## TaTiNb2O8 [Pmmm]
MACE-MPA-0 (machine-learned potential) results
remark: doubtful: the cell and its end members may not have kept one structure
formation energy referenced to the Pmmm phases of TaNb3O8 and TaTi3O8: 10.35 meV/atom